DFT results

Ir$_{3}$Zn$_{2}$Ga (No. 65), (010) slab, film 19.1 angstroms in thickness | DFT-LDA | work function φ: 5.24 eV
PdNi5 (P-6m2), (11-20) surface, 5.1 Å film | vdW-DF-C09 | work function φ: 4.55 eV
TiNiP (No. 62), (001) slab, film 10.3 angstroms in thickness | WC | work function φ: 3.36 eV
TaPt$_{2}$Pd (No. 59), (100) slab, film 13.6 angstroms in thickness | HSE06 hybrid DFT | work function φ: 4.95 eV
LaTaGe (No. 129), (100) slab, film 10.1 angstroms in thickness | r2SCAN meta-GGA | work function φ: 3.19 eV
Y$_{3}$PtAl$_{3}$Ge$_{2}$ (No. 189), (10$\bar{1}$0) slab, film 18.0 angstroms in thickness | HISS+SOC | work function φ: 2.94 eV
Y$_{3}$RhGa$_{3}$Sn$_{2}$ (No. 189), (10$\bar{1}$0) slab, film 18.6 angstroms in thickness | DFT-LDA | work function φ: 3.35 eV
Y$_{6}$Al$_{2}$C, film with its surfaces parallel to the (111) planes, ~11 Å thick, indexed on the ordered crystal's axes, outermost Al replaced by In | DFT (PBEsol) | work function φ: 3.59 eV
L12 TiIr$_{3}$ (No. 221), (111) slab, film 6.6 angstroms in thickness | HSE06 hybrid DFT | work function φ: 5.07 eV
Ti$_{5}$Sn, film with its surfaces parallel to the (100) planes, t ≈ 8 Å, outermost Ti atoms replaced with Nb | HISS | work function φ: 4.64 eV
TaMn$_{2}$S$_{6}$, substitutional arsenic impurity at the sulfur site ($\mathrm{As_{S}}$) (next to 2 Mn and 1 Ta) in a sheet, substitution level 1/18 | DFT (PBEsol) (remark: doubtful: the result may have an error that comes from the set-up or the analysis) | work function φ: 5.46 eV
Fe9Ge (C2/m), (010) surface, 6.0 Å film | HSE12s | work function φ: 4.42 eV